DFT results

Calculations on gaseous RhClBr2 (name: dibromochlororhodium) with B2GP-PLYP-D3(BJ)//ωB97X-D3(BJ) (remark: not checked against measurements; a ground state's spin is unsure; the ion may have a lower form) yield an adiabatic ionization energy of 9.30 eV.

Calculations on gaseous PCl2(NHtBu) (name: (tert-butylamino)dichlorophosphine) with PBE0-D3(BJ)//ωB97X-D3(BJ) (remark: not checked against measurements; the ion is at best metastable) yield an adiabatic ionization energy of 8.40 eV.

Calculations on gaseous GeF2I2 (name: difluorodiiodogermane) with r2SCAN-D4//ωB97X-D3(BJ) (remark: not checked against measurements) yield an adiabatic ionization energy of 9.87 eV and an AEA of 2.53 eV.

With ωB97M-V//ωB97X-D3(BJ), we obtain for gaseous NiCl(cod) (name: chloro(1,5-cyclooctadiene)nickel) (remark: not checked against measurements; a ground state's spin is unsure) an adiabatic ionization energy of 7.36 eV.

Calculations on gaseous BMe2(NHtBu) (name: (tert-butylamino)dimethylborane) with r2SCAN-D4//ωB97X-D3(BJ) (remark: not checked against measurements) yield an adiabatic ionization energy of 8.26 eV.

With PBE0-D3(BJ)//ωB97X-D3(BJ), we obtain for gaseous PtOBr2 (name: dibromooxoplatinum) (remark: not checked against measurements; a ground state's spin is unsure) an adiabatic ionization energy of 9.36 eV, a vertical electron affinity (VEA) of 3.45 eV and an AEA of 3.63 eV.

Calculations on gaseous MgBr2 (name: magnesium dibromide) with r2SCAN-D4//ωB97X-D3(BJ) (remark: not checked against measurements) yield an adiabatic ionization energy of 10.18 eV, a vertical electron affinity (VEA) of 0.61 eV, an AEA of 1.26 eV and a VDE of the anion of 1.98 eV.

Calculations on gaseous BCl2(NEt2) (name: dichloro(diethylamino)borane) with ωB97M-V//ωB97X-D3(BJ) (remark: not checked against measurements) yield an adiabatic ionization energy of 8.89 eV.

With r2SCAN-D4//ωB97X-D3(BJ), we obtain for gaseous nPrOH (name: 1-propanol) an adiabatic ionization energy of 9.44 eV.

With r2SCAN-D4//ωB97X-D3(BJ), we obtain for gaseous Cu(acac)2 (name: bis(acetylacetonato)copper) (remark: not checked against measurements; a ground state's spin is unsure) an adiabatic ionization energy of 7.58 eV.

Calculations on gaseous GaH2Et (name: ethyldihydridogallium) with PBE0-D3(BJ)//ωB97X-D3(BJ) (remark: not checked against measurements) yield an adiabatic ionization energy of 8.62 eV, an AEA of 0.19 eV and a VDE of the anion of 0.82 eV.

Calculations on gaseous tBuCl (name: tert-butyl chloride) with CCSD(T)//ωB97X-D3(BJ) (remark: the ion is at best metastable) yield an adiabatic ionization energy of 10.46 eV.